| compound | symmetry | system | functional | remark | formation energy from the elements [eV/atom] |
|---|---|---|---|---|---|
| MoWSi2C4 | P3m1, no. 156 | 1 + 1 superlattice | DFT (LDA) | - | 0.29 |
| Mo2SSeTe2 | P3m1, no. 156 | - | PBE+D3(BJ) | - | -0.52 |
| In2AlPSb2 | I-4m2, no. 119 | - | PBE+SOC | doubtful: it includes the strain energy of another functional's geometry | -0.13 |
| CeLaTa2SeS | P4mm, no. 99 | 1 + 1 superlattice | DFT (LDA) | - | -0.73 |
| CoPdNi2Ge2Si2 | Pmm2, no. 25 | 2 + 2 superlattice | DFT-PBEsol | - | -0.40 |
| Ti2NiCu | P4/nmm, no. 129 | - | DFT-PBEsol | doubtful: it includes the strain energy of another functional's geometry | -0.22 |
| PbSiSnGe | Pm, no. 6 | 2 + 2 superlattice | DFT-PBEsol | - | 0.24 |
| MoVTeSSe2 | P3m1, no. 156 | 1 + 1 superlattice | DFT (LDA) | doubtful: it includes the strain energy of another functional's geometry | -0.66 |